CoAl(110) on Mo2C(110) (ζ-Fe2N structure) was studied in r2SCAN+rVV10, where its work of separation equals 3.78 J m-2, its metal–substrate work of adhesion W_a (not exceeding 2σ_metal) equals 3.78 J m-2, its contact angle θ equals 65 degrees and its interface spacing equals 1.84 Å.